Computed values

At the r2SCAN level, AcAl2Ge2 [P-3m1] shows a bulk modulus of 69 GPa. According to r2SCAN linear response, Cr2O3F [P1] (transition: Curie) has a magnon bandwidth by linear response of 229 meV.